DFT results

| compound | symmetry | system | theory | remark | result |
|---|---|---|---|---|---|
| gaseous Ir(O)H2 | - | name: dihydridooxoiridium | ωB97M-V//ωB97X-D3(BJ) | - | Ir 5d character of the added electron's orbital in the geometry-optimised anion 44 %; O 2p character of the added electron's orbital in the geometry-optimised anion 29 %; Ir 6s character of the added electron's orbital in the geometry-optimised anion 21 %; proportion of the additional electron's orbital in the relaxed negative ion not described by the free atoms' occupied shells 4 %; r_rms of the extra electron's orbital in the relaxed anion 1.5 Å |
| 3-atom Cu cluster on bare hexagonal La2O3(0001) | - | lowest form found, unreacted with the surface | rev-vdW-DF2 | the same calculation in r2SCAN+rVV10 missed its lab check | cluster binding energy per atom vs. separated adatoms on the surface (positive = bound) 0.96 eV; energy required to detach a single atom from the cluster onto the bare surface as an isolated adatom 1.18 eV; formation energy per atom relative to the bulk metal 1.55 eV; average energy per atom needed to remove all atoms of the cluster from the surface to vacuum as free atoms 2.05 eV |
| the gas-phase abstraction Nb(CH3O)5 + H → Nb(CH3O)4(HCHO) + H2 | - | - | transition-state theory with Eckart tunneling on ωB97M-V//ωB97X-D3(BJ) | not checked against measurements | log10 of the fraction of collisions leading to reaction at 100 °C (high-pressure limit) -5.4; log10 of the fraction of collisions leading to reaction at 200 °C (high-pressure limit) -4.8; log10 of the fraction of collisions leading to reaction at 300 °C (high-pressure limit) -4.4; log10 of the fraction of collisions leading to reaction at 400 °C (high-pressure limit) -4.1 |
| rutile GeO2 | P42/mnm | N on O's site next to interstitial H, charge 0 | r²SCAN | such values missed their lab check | defect-induced change in the 2p binding energy of one germanium atom 2.0 Å from the center of the defect (initial-state model, relative to the perfect crystal) -0.13 eV; Ge 2p ΔBE (initial state, defective minus perfect crystal, 2-atom average at 2.1 Å from the defect center) -0.13 eV; O 1s ΔBE (initial state, defective minus perfect crystal, 2-atom average at 2.3 Å from the defect center) -0.09 eV; O 1s ΔBE (initial state, defective minus perfect crystal, 2-atom average at 2.4 Å from the defect center) -0.11 eV; defect-induced change in the 1s binding energy of one oxygen atom 2.5 Å from the center of the defect (initial-state model, relative to the perfect crystal) 0.14 eV; defect-induced change in the 1s binding energy of one oxygen atom 2.6 Å from the center of the defect (initial-state model, relative to the perfect crystal) -0.13 eV |
| the aqueous cleavage of the Si-O bond of Si(OSiH3)2(OH)-OSiH3 (a cluster model of SiO2) by water (helped by ethylenediamine) | - | 3 further explicit waters, etchant at 1 mol/L, associative path | ωB97M-V/SMD//B3LYP-D4 | this method missed its lab check | ΔG‡(25 °C, largest rise from reactants or any earlier minimum) 48.1 kJ/mol; log10 of the pseudo-first-order Eyring rate constant per bond in s⁻¹ at 25 °C and 1 mol/L etchant 4.4; log10 k_Eyring (second order, per bond, k in L mol⁻¹ s⁻¹, dilute limit, 25 °C) 4.4 |
| a-SiO2 functionalized with OH at 4.1 groups/nm² | - | C atom (in C4H10AlO; bonded to 3 H and C; one of 2 alike) of reacted AlMe2(OiPr) (split into C4H10AlO (on O) and CH3 (on Si)), coverage 0.69 per nm² | r2SCAN on r2SCAN+rVV10 geometries | one small patch, and a learned potential made the glass; the surface is metastable, as it has a lower form; other products may be lower | initial-state Bader charge of C (no core hole) 0.01 e; Bader charge on C in the core-hole state, including the charge of the hole -1.12 e; adsorbate Bader electron gain in the core-hole state (overstates charge transfer) 0.09; range of initial-state C 1s core-level shifts among like atoms (max − min) 0.13 eV |
| Al substituting for Si at the (101) twin boundary in MnP-type NiSi | - | one solute atom per 1.01 nm² | r²SCAN | not checked against measurements | min E_seg vs. substitutional solute in bulk NiSi (E_seg < 0: segregation favored) -0.14 eV |
| TiO2:In,H (rutile, 1 In_Ti + 1 H_i in 8 f.u.) | - | lowest arrangement found, stress-free, space group P1, the ideal rutile cell's axes a ≤ b | LDA | not checked against measurements | lattice parameter a 4.522 Å; cell length b 4.684 Å; lattice parameter c 2.969 Å; unit-cell volume per formula unit (V/Z) 31.44 Å³; maximum absolute deviation of the lattice angles α, β, γ from 90° 1.3 degrees |
| germanium-doped ZrO2 in the polar Pca2_1 phase, Ge on 6.25% of cation sites | - | (111) film at +1% biaxial strain, one quasi-random Zr30Ge2O64 cell, lowest unconstrained path found for polarization reversal in 32 formula units | HSE06 on r2SCAN+rVV10 geometries | not checked against measurements; the path passes a structure below both polar states | energy barrier for polarization reversal 3.3 meV per formula unit |
| aqueous-phase ligand exchange [Pb(NO3)(H2O)4]⁺ + NO3⁻ → [Pb(NO3)2(H2O)2] + 2 H2O | - | ligand, in any protonation state: nitrate | ωB97M-V/SMD//B3LYP-D4 with 12 explicit outer waters | this method missed its lab check; the method's mean absolute error on like measurements is 1.8 log units | log10 of the association constant at 25 °C 1.5; standard reaction free energy ΔG° at 25 °C -8.7 kJ/mol |
| a-InGaZnO4 functionalized with OH at 6.9 groups/nm² | - | surface Ga atom (bonded to 4 O; 4.7 Å below the adsorbate-free surface's top heavy atom) beside intact adsorbed TaCl5, coverage 0.86 per nm² | PBEsol ΔSCF on r2SCAN+rVV10 geometries | its lab check passed, but had no case like this; one small patch, and a learned potential made the glass; the surface is metastable, as it has a lower form; at best metastable, as a reacted form is lower; a bond of the surface opens | Ga 2p3/2 binding energy shift relative to the substrate peak -0.13 eV |
| O_Si defect 3.4 Å beneath the Si/Ti-terminated (210) surface of TiSi | - | axes b < c < a, O relaxes off the site | BEEF-vdW on rescaled rev-vdW-DF2 geometries | the same calculation in rev-vdW-DF2 missed its lab check on pure metals | O_Si defect formation energy with chemical potentials from gas-phase H2O minus H2 for O and the elemental solid for Si 0.40 eV; ΔE_seg (this site minus the equivalent site at 5.0 Å depth) -0.36 eV |